compound & space group & system & method & principal ¹⁴N hyperfine value (smallest in size) [MHz] & principal ¹⁴N hyperfine value (middle in size) [MHz] & principal ¹⁴N hyperfine value (largest in size) [MHz] & core-polarization part of the isotropic ¹⁴N hyperfine coupling [MHz] \\
\hline
AlN & - & complex formed by Sc replacing Al and Li replacing Al, charge -1, spin 1/2, about Cs symmetry, nucleus: N with 3 Al at 1.82 to 1.85 Å and 1 Li at 1.95 Å, 3.21 Å from the atom with the most spin, mean of 2 alike & DFT-HSE06 & 1.55 & 1.56 & 9.96 & -2.64 \\
wurtzite GaN & P63mc & Li on Ga's site next to Sc on Ga's site, charge 0, spin 1, about Cs symmetry, nucleus: N with 2 Ga at 1.89 Å, 1 Li at 1.94 Å and 1 Sc at 2.02 Å, 3.29 Å from the atom with the most spin & DFT-HSE06 & 1.25 & 2.19 & 8.16 & -2.58 \\
zincblende BN & - & complex formed by C replacing N and C replacing B, charge +1, spin 1/2, about Cs symmetry, nucleus: N with 4 B at 1.53 to 1.58 Å, 2.65 Å from the atom with the most spin & DFT-HSE06 & -0.71 & -0.84 & 5.72 & -2.02 \\
β-Si$_{3}$N$_{4}$ & - & Os replacing Si, charge -1, spin 1/2, about Cs symmetry, nucleus: N with 2 Si at 1.67 Å and 1 Os at 1.89 Å, 1.89 Å from the atom with the most spin & DFT-HSE06 & 3.35 & 5.60 & 13.5 & -1.11 \\